Simulation summary

Crystal  Case  Method  Remark  Calculated band gap [eV]
perovskite (CaTiO3)_8 containing 3 substitutional Hf at Ti positions  P1, one SQS, σij = 0  DD-PBE0 on r2SCAN+rVV10 geometries  not checked against measurements  4.27